Computed values

Crystal; Symmetry; Case; Theory; Remark; Energy of formation [eV]
La3Pd2CuIn3; P31m; neutral palladium-on-indium antisite defect, 27-atom cell, from the pure elements; PET-OMAD-S (machine-learned potential); -; 0.03
Sn4GeTe5; C2/m; neutral O interstitial, 30-atom cell, from the pure elements; SCAN; doubtful: it includes the strain energy of another functional's geometry; -1.27